Computed values

Crystal, System, Method, Remark, Result
O-site N in amorphous In-Zn mixed oxide ([In]:[Zn] = 2:1), "O site with d(O–Zn) = 2.09 Å and d(O–In) = 2.15, 2.17, 2.21 Å in the defect-free cell", DD-PBE0, "a learned potential made the glass; not checked against measurements, and a related check on crystals missed; one site in one model", (-1/+1) charge transition level below the CBM 0.49 eV; (-1/+1) charge transition level above the VBM 1.98 eV
interstitial oxygen in amorphous In₂O₃, "at a site where it rests at charge 0 as a peroxide ion, with O bonded to In at 2.24 Å, In at 2.37 Å, In at 2.47 Å, and O bonded to In at 2.28 Å, In at 2.29 Å, In at 2.31 Å", DD-PBE0, "a learned potential made the glass; not checked against measurements, and a related check on crystals missed; a single hole may be bound too weakly; one site in one model", (-1/0) charge transition level below the CBM 0.37 eV; (-2/-1) charge transition level below the CBM 1.00 eV; (-1/0) charge transition level above the VBM 2.38 eV; (-2/-1) charge transition level above the VBM 1.75 eV
an O vacancy in amorphous In-Ga oxide (In:Ga = 2:1), 180-atom sample no. 1, DD-PBE0, a learned potential made the glass; not checked against measurements, "E_c − E(+2/0), lowest-energy site for each charge state -0.19 eV"
interstitial oxygen in amorphous InGaZnO₄, "at a site where it rests at charge 0 as a peroxide ion, with O bonded to Ga at 1.98 Å, Zn at 2.23 Å, In at 2.25 Å, and O bonded to Ga at 1.97 Å, Zn at 2.43 Å", HSE, "a learned potential made the glass; not checked against measurements, and a related check on crystals missed; a single hole may be bound too weakly; one site in one model", (-1/0) charge transition level below the CBM 1.23 eV; (-2/-1) charge transition level below the CBM 1.47 eV; (-1/0) charge transition level above the VBM 1.26 eV; (-2/-1) charge transition level above the VBM 1.02 eV
interstitial O in amorphous In-Ga-Zn oxide (In:Ga:Zn = 3:1:1), "at a site where it rests at charge 0 as a peroxide ion, with O bonded to Ga at 2.08 Å, In at 2.11 Å, and O bonded to In at 2.18 Å, In at 2.24 Å, In at 2.43 Å", r²SCAN, "a learned potential made the glass; not checked against measurements, and a related check on crystals missed; a single hole may be bound too weakly; one site in one model; a lower form of another sort isn't counted", (-1/0) charge transition level below the CBM 0.63 eV; (-2/-1) charge transition level below the CBM 0.87 eV; (-1/0) charge transition level above the VBM 0.61 eV; (-2/-1) charge transition level above the VBM 0.38 eV
N on O's site in amorphous In-Ga-Zn oxide (In:Ga:Zn = 10:1:1), "at an O site originally bonded to Zn at 2.03 Å, In at 2.13 Å, In at 2.16 Å, In at 2.37 Å", HSE, "a learned potential made the glass; not checked against measurements, and a related check on crystals missed; a single hole may be bound too weakly; one site in one model; includes a lasting rearrangement of the glass", (0/+1) charge transition level below the CBM 0.22 eV; (0/+1) charge transition level above the VBM 1.79 eV
V_O in amorphous In-Ga-Zn-O (In:Ga:Zn = 1:2:1 at. ratio), model 5 (171 atoms/cell), DD-PBE0, a learned potential made the glass; not checked against measurements; corrected for the glass's own relaxation, "E_c − E(+2/0), lowest-energy site for each charge state 0.71 eV"
O-site F in amorphous Ga-Zn mixed oxide ([Ga]:[Zn] = 2:1), "O site, first coordination shell in the undefected structure: 2 Ga (1.83, 1.94 Å) + 1 Zn (2.09 Å)", HISS, a learned potential made the glass; not checked against measurements; one site in one model, (-1/+1) charge transition level below the CBM -0.33 eV
F on O's site in amorphous In-Ga-Zn oxide (In:Ga:Zn = 1:3:6), "at an O site originally bonded to Ga at 1.82 Å, Zn at 1.87 Å, Zn at 1.94 Å", HSE06 (relaxed in HSE06), a learned potential made the glass; not checked against measurements; one site in one model, (-1/+1) charge transition level below the CBM -0.57 eV
O-site N dopant in amorphous InGaZnO (In/Ga/Zn = 3/2/1), mean over 3 sites with 2 In + 1 Ga + 1 Zn around the replaced O, HSE, "a learned potential made the glass; not checked against measurements, and a related check on crystals missed; a single hole may be bound too weakly", (-1/0) charge transition level below the CBM 0.97 eV; (-1/0) charge transition level above the VBM 1.46 eV
Cl on O's site in amorphous Ga-Zn oxide (Ga:Zn = 1:5), mean over sites, HSE06 (relaxed in HSE06), "a learned potential made the glass; not checked against measurements; some of its traps are shallow in r2SCAN, and may ionise in a larger cell", (-1/+1) charge transition level below the CBM -0.17 eV
N on O's site in amorphous In-Ga-Zn oxide (In:Ga:Zn = 5:1:6), "at an O site originally bonded to Zn at 2.02 Å, Zn at 2.03 Å, In at 2.17 Å, In at 2.19 Å", r²SCAN, "a learned potential made the glass; not checked against measurements, and a related check on crystals missed; a single hole may be bound too weakly; one site in one model; in a larger cell the conduction band may take its electrons", (-1/0) charge transition level below the CBM -0.01 eV; (-1/0) charge transition level above the VBM 1.03 eV
an O vacancy holding one H in amorphous In-Ga-Zn oxide (In:Ga:Zn = 1:1:4), mean over 3 sites with 4 Zn around the site, HSE, "a learned potential made the glass; not checked against measurements; the RPA puts such levels lower in energy; some of its traps are shallow in r2SCAN, and may ionise in a larger cell", "(-1/+1) charge transition level below the CBM -0.91 eV; (+1/-1) charge transition level below the conduction band minimum, after any downhill hop in each charge state -0.91 eV"
H_i in a-In-Ga-Zn-O (In:Ga:Zn = 2:1:3), model 2 (162 atoms/cell), DD-PBE0, a learned potential made the glass; not checked against measurements, "+1/-1 charge-state transition level measured downward from the CBM (each charge at its preferred site, non-hydride configurations excluded at -1) -0.64 eV; E_c − E(+1/-1), lowest-energy site for each charge state -0.34 eV"
O-site F in amorphous In-Ga mixed oxide ([In]:[Ga] = 1:1), "O site with d(O–Ga) = 2.02 Å and d(O–In) = 2.09, 2.17, 2.33 Å in the defect-free cell", DD-PBE0, "a learned potential made the glass; not checked against measurements; one site in one model; the ion has left its site, so it's more like an interstitial near a neutral vacancy", (-1/+1) charge transition level below the CBM 0.19 eV
O-site N dopant in amorphous InGaZnO (In/Ga/Zn = 1/1/2), "O site, first shell in the undefected cell: 2 Zn at 1.97, 2.07 Å + 2 In at 2.13, 2.29 Å", DD-PBE0, "a learned potential made the glass; not checked against measurements, and a related check on crystals missed; one site in one model", (-1/+1) charge transition level below the CBM 1.48 eV; (-1/+1) charge transition level above the VBM 1.93 eV
O-site N in amorphous Ga-Zn mixed oxide ([Ga]:[Zn] = 1:1), "O site with d(O–Ga) = 1.79 Å and d(O–Zn) = 1.90, 1.95 Å in the defect-free cell", HISS, "a learned potential made the glass; not checked against measurements, and a related check on crystals missed; a single hole may be bound too weakly; one site in one model; includes a lasting rearrangement of the glass", (0/+1) charge transition level below the CBM 1.92 eV; (0/+1) charge transition level above the VBM 1.84 eV
H_i in a-In-Ga-Zn-O (In:Ga:Zn = 4:1:1), mean value over the sites, HISS, "a learned potential made the glass; not checked against measurements; some of its traps are shallow in r2SCAN, and may ionise in a larger cell", "(-1/+1) charge transition level below the CBM -0.59 eV; (+1/-1) charge transition level below the conduction band minimum, after any downhill hop in each charge state -0.58 eV"
H interstitial in amorphous In-Zn-O (In:Zn = 1:5), model 2 (150 atoms/cell), HSE, a learned potential made the glass; not checked against measurements; the RPA puts such levels lower in energy, "+1/-1 charge-state transition level measured downward from the CBM (each charge at its preferred site, non-hydride configurations excluded at -1) -1.23 eV; E_c − E(+1/-1), lowest-energy site for each charge state -1.20 eV"
vacancy–impurity complex O_B–V_N in 2D h-BN (free-standing monolayer), -, HSE, the conduction band edge is a weakly bound state; an unsure charge correction; such values missed their lab check, (-2/-1) charge transition level below the CBM -0.96 eV
N on O's site in amorphous Ga-Zn oxide (Ga:Zn = 1:2), "at an O site originally bonded to Ga at 1.82 Å, Zn at 1.92 Å, Zn at 1.99 Å", r²SCAN, "a learned potential made the glass; not checked against measurements, and a related check on crystals missed; a single hole may be bound too weakly; one site in one model; the holes would rather be in the valence band", (0/+1) charge transition level below the CBM 1.75 eV; (0/+1) charge transition level above the VBM -0.21 eV
V_O in amorphous In-Ga-Zn-O (In:Ga:Zn = 4:2:3 at. ratio), mean over samples, HSE, a learned potential made the glass; not checked against measurements; the RPA puts such levels lower in energy, "E_c − E(+2/0), lowest-energy site for each charge state -0.28 eV"
O-site F dopant in amorphous InGaZnO (In/Ga/Zn = 2/1/2), "O site with d(O–Zn) = 1.98 Å and d(O–In) = 2.08, 2.09 Å in the defect-free cell", HSE06 (relaxed in HSE06), a learned potential made the glass; not checked against measurements; one site in one model, (-1/+1) charge transition level below the CBM -0.77 eV
O-site Cl in amorphous Ga-Zn mixed oxide ([Ga]:[Zn] = 5:1), "O site, first shell in the undefected cell: 2 Ga at 1.90, 1.92 Å + 2 Zn at 2.01, 2.12 Å", HSE06 (relaxed in HSE06), a learned potential made the glass; not checked against measurements; one site in one model, (-1/+1) charge transition level below the CBM -0.12 eV
interstitial H in amorphous In-Ga-Zn oxide (In:Ga:Zn = 2:3:1), 174-atom sample no. 1, HISS, a learned potential made the glass; not checked against measurements, "+1/-1 charge-state transition level measured downward from the CBM (each charge at its preferred site, non-hydride configurations excluded at -1) -0.52 eV; E_c − E(+1/-1), lowest-energy site for each charge state -0.31 eV"
(O₂)_i in a-InGaO (In:Ga = 1:2), "adjacent to a void, where the charge 0 state is a triplet O₂ molecule with no metal bound to either O", r²SCAN, "a learned potential made the glass; not checked against measurements, and a related check on crystals missed; one site in one model", (-2/0) charge transition level below the CBM 0.72 eV; (-1/0) charge transition level below the CBM 0.91 eV; (-2/-1) charge transition level below the CBM 0.53 eV
missing oxygen atom in amorphous In-Zn oxide with an In-to-Zn atomic ratio of 5:1, model 1 (174 atoms/cell), r²SCAN, a learned potential made the glass; not checked against measurements; the RPA puts such levels lower in energy; the neutral vacancy may ionise in a larger cell, "E_c − E(+2/0), lowest-energy site for each charge state -0.67 eV"
interstitial molecular O₂ in amorphous In-Ga-Zn-O with In:Ga:Zn of 1:4:1, "adjacent to a void, where the charge 0 state is a triplet O₂ molecule with no metal bound to either O", DD-PBE0, "a learned potential made the glass; not checked against measurements, and a related check on crystals missed; one site in one model", (-2/0) charge transition level below the CBM 0.80 eV; (-1/0) charge transition level below the CBM 0.60 eV; (-2/-1) charge transition level below the CBM 1.00 eV
N on O's site in amorphous In-Ga oxide (In:Ga = 3:1), "at an O site originally bonded to Ga at 1.89 Å, Ga at 1.98 Å, In at 2.15 Å, In at 2.45 Å", HSE, "a learned potential made the glass; not checked against measurements, and a related check on crystals missed; the RPA puts such levels lower in energy; one site in one model", (-1/+1) charge transition level below the CBM 0.31 eV
O-site N dopant in amorphous InGaZnO (In/Ga/Zn = 1/3/2), "O site, original bond lengths 1.84 Å (Ga), 1.88 Å (Zn), 2.22 Å (In)", HSE, "a learned potential made the glass; not checked against measurements, and a related check on crystals missed; the RPA puts such levels lower in energy; one site in one model", (-1/+1) charge transition level below the CBM 1.56 eV
interstitial H in amorphous In-Ga-Zn oxide (In:Ga:Zn = 2:1:1), mean over samples, HISS, a learned potential made the glass; not checked against measurements, "+1/-1 charge-state transition level measured downward from the CBM (each charge at its preferred site, non-hydride configurations excluded at -1) -0.67 eV"
interstitial oxygen in amorphous Ga₂O₃, "at a site where it relaxes in charge state 0 to a peroxide ion, with O–Ga bonds of 1.97 and 1.98 Å on one O and 1.94 and 1.95 Å on the other", HSE06 (relaxed in HSE06), "a learned potential made the glass; not checked against measurements, and a related check on crystals missed; one site in one model", (-1/0) charge transition level below the CBM 1.29 eV; (-2/-1) charge transition level below the CBM 1.89 eV; (-2/0) charge transition level above the VBM 2.02 eV; (-1/0) charge transition level above the VBM 2.32 eV; (-2/-1) charge transition level above the VBM 1.73 eV